Calculated properties

palladium boride Pd2B (Pnnm, orthorhombic) by vdW-DF-cx → electronic DOS in a window of about ±0.4 eV centered on the Fermi energy 0.268 states/eV per atom
zirconium silicide ZrSi2 (C2/c, monoclinic), point defect Sn_Zr, 1 of 10 replaced by HSEsol → electronic DOS in a window of about ±0.4 eV centered on the Fermi energy 0.183 states/eV per atom
Mn-Fe-Co compound MnFe3Co (I4mm, tetragonal), neutral point defect V_Fe (next to 4 Co and 4 Fe), 25-atom supercell by mBEEF → electronic DOS in a window of about ±0.4 eV centered on the Fermi energy 0.628 states/eV per atom, spin polarization ratio near the Fermi energy 0.55 %, total spin magnetic moment of the cell 46.62 Bohr magnetons, largest atomic spin magnetic moment 2.779 Bohr magnetons
hafnium zirconium oxide HfZrO (P2/m, monoclinic) by PBEsol → electronic DOS in a window of about ±0.4 eV centered on the Fermi energy 0.441 states/eV per atom, modulus of rigidity (Hill average) 108.9 GPa, isotropic Young's modulus in the Voigt–Reuss–Hill (VRH) scheme 270.5 GPa, energy relative to the composition-weighted average of Zr2O and Hf2O in their Pnnm forms 2.401 meV/atom, ν (Hill average) 0.242, polycrystalline longitudinal elastic wave velocity vl 5.546 km s⁻¹
ruthenium iridium oxide RuIrO4 (I41md, tetragonal) by BLYP → electronic DOS in a window of about ±0.4 eV centered on the Fermi energy 0.529 states/eV per atom
PtCu6 (R-3m), Ag substituting for Pt, 1 in 4 by r2SCAN → electronic DOS in a window of about ±0.4 eV centered on the Fermi energy 0.287 states/eV per atom
Sc3Pd2Al3Si (P31m), neutral Sc vacancy, 54-atom cell by r2SCAN → electronic DOS in a window of about ±0.4 eV centered on the Fermi energy 0.425 states/eV per atom
calcium nickel arsenide Ca2Ni3As4 (P4mm, tetragonal), point defect P_As (5-fold site), 1 of 16 replaced by r2SCAN → electronic DOS in a window of about ±0.4 eV centered on the Fermi energy 0.516 states/eV per atom
strontium iridium arsenide SrIr2As2 (I4/mmm, tetragonal) by HSE06 → electronic DOS in a window of about ±0.4 eV centered on the Fermi energy 0.322 states/eV per atom
hafnium zirconium iron selenide Hf3Zr3FeSe2 (P31m, trigonal) by PBEsol → electronic DOS in a window of about ±0.4 eV centered on the Fermi energy 0.709 states/eV per atom
ordered Cd0.875Zn0.125O (P4/mmm, tetragonal), point defect Sb_Cd (site 3 of 4), 1 of 14 replaced by PBEsol → electronic DOS in a window of about ±0.4 eV centered on the Fermi energy 0.058 states/eV per atom
Ag-Pd-Al compound Ag2Pd4Al (P1, triclinic) by HSE06 → electronic DOS in a window of about ±0.4 eV centered on the Fermi energy 0.267 states/eV per atom
Nb-Rh compound NbRh (P2/m, monoclinic) by BEEF-vdW → electronic DOS in a window of about ±0.4 eV centered on the Fermi energy 0.981 states/eV per atom
neodymium osmium phosphide NdOs4P12 (Im-3, cubic), point defect Fe_Os, 1 of 8 replaced by r²SCAN+SOC → electronic DOS in a window of about ±0.4 eV centered on the Fermi energy 0.433 states/eV per atom, total spin magnetic moment of the cell 6.226 Bohr magnetons, largest atomic spin magnetic moment 2.800 Bohr magnetons, largest magnitude of the atomic orbital moment μL 0.587 Bohr magnetons
NbRu2Al (Fm-3m), Bi substituting for Nb, 1 in 8 by AM05 → electronic DOS in a window of about ±0.4 eV centered on the Fermi energy 0.121 states/eV per atom
scandium hafnium telluride ScHfTe4 (P2/m, monoclinic), point defect Zr_Hf, 1 of 4 replaced by optB88-vdW → electronic DOS in a window of about ±0.4 eV centered on the Fermi energy 0.409 states/eV per atom
Y8C3NSe4 (R-3m, rhombohedral) by v2-sregTM → electronic DOS in a window of about ±0.4 eV centered on the Fermi energy 0.169 states/eV per atom
La-Ag-Zn compound LaAg3Zn2 (P6/mmm, hexagonal), neutral point defect Ag_Zn, 36-atom supercell by HISS → electronic DOS in a window of about ±0.4 eV centered on the Fermi energy 0.468 states/eV per atom
Sr2Pt4AlGe3 (P-4m2) by PBEsol → electronic DOS in a window of about ±0.4 eV centered on the Fermi energy 0.533 states/eV per atom
Rh-Sn compound RhSn2 (I4/mcm, tetragonal), point defect Ir_Rh, 1 of 8 replaced by WC → electronic DOS in a window of about ±0.4 eV centered on the Fermi energy 0.385 states/eV per atom
D019 InTi3 (P63/mmc, hexagonal) by BLYP → electronic DOS in a window of about ±0.4 eV centered on the Fermi energy 1.325 states/eV per atom
Pt2Si (I4/mmm) by PBEsol → electronic DOS in a window of about ±0.4 eV centered on the Fermi energy 0.266 states/eV per atom, modulus of rigidity (Hill average) 79.07 GPa, isotropic Young's modulus in the Voigt–Reuss–Hill (VRH) scheme 212.9 GPa, elastic stiffness c11 328.9 GPa, elastic stiffness c12 223.5 GPa, elastic stiffness c13 177.4 GPa
Au-Ag-Cu-Sn compound Au4AgCu2Sn5 (P3m1, trigonal) by rev-vdW-DF2 → electronic DOS in a window of about ±0.4 eV centered on the Fermi energy 0.385 states/eV per atom
Ca-Ru-Ga compound Ca3Ru4Ga4 (I-43m, cubic) by PBEsol → electronic DOS in a window of about ±0.4 eV centered on the Fermi energy 0.590 states/eV per atom
V5Al (Cmmm) by r2SCAN → electronic DOS in a window of about ±0.4 eV centered on the Fermi energy 0.991 states/eV per atom, modulus of rigidity (Hill average) 69.63 GPa, isotropic Young's modulus in the Voigt–Reuss–Hill (VRH) scheme 184.8 GPa, ν (Hill average) 0.327, polycrystalline longitudinal elastic wave velocity vl 6.865 km s⁻¹, speed of sound (shear waves, polycrystal) 3.482 km s⁻¹
Pd6SiSb2 (P31m, trigonal), point defect As_Sb, 1 of 12 replaced by rMS-RPBEl → electronic DOS in a window of about ±0.4 eV centered on the Fermi energy 0.344 states/eV per atom
La-Ir-Pt-Ga compound La2IrPt3Ga4 (C222, orthorhombic), point defect Zn_Ga (site 2 of 3), 1 of 12 replaced by MS-B86bl → electronic DOS in a window of about ±0.4 eV centered on the Fermi energy 0.554 states/eV per atom
Ti-Pt-Sn compound Ti6PtSn2 (P-62m, hexagonal), neutral point defect Pt_Ti (14-fold site), 27-atom supercell by rev-vdW-DF2 → electronic DOS in a window of about ±0.4 eV centered on the Fermi energy 1.091 states/eV per atom
Ta-Re-W compound Ta2Re3W2 (Cm, monoclinic) by r2SCAN → electronic DOS in a window of about ±0.4 eV centered on the Fermi energy 0.551 states/eV per atom, energy relative to the composition-weighted average of Ta2W5 and Ta2Re5 in their C2/m forms -54.90 meV/atom
Cu3AsSe4 (I-42m, tetragonal), point defect Pd_As, 1 of 4 replaced by optB88-vdW → electronic DOS in a window of about ±0.4 eV centered on the Fermi energy 0.464 states/eV per atom
zirconium molybdenum nitride ZrMo2N3 (P63/mcm, hexagonal), point defect W_Mo, 1 of 12 replaced by HSE06 → electronic DOS in a window of about ±0.4 eV centered on the Fermi energy 0.375 states/eV per atom
D019 Fe3Ga (P63/mmc), Pt substituting for Fe, 5.56% Pt by N12 → electronic DOS in a window of about ±0.4 eV centered on the Fermi energy 0.816 states/eV per atom, spin polarization ratio near the Fermi energy -30.52 %, total spin magnetic moment of the cell 37.53 Bohr magnetons, largest atomic spin magnetic moment 2.283 Bohr magnetons